First-principles data

compound	space group	case	theory	lowest optical phonon at the zone centre (negative if imaginary) [cm⁻¹]
MoSeTe	-	ultrathin sheet, ε<sub>biax</sub> = +2.4% in plane	PBE	131.3
Li2PbTeO6	R3	-	SevenNet-l3i5 (machine-learned potential)	136.0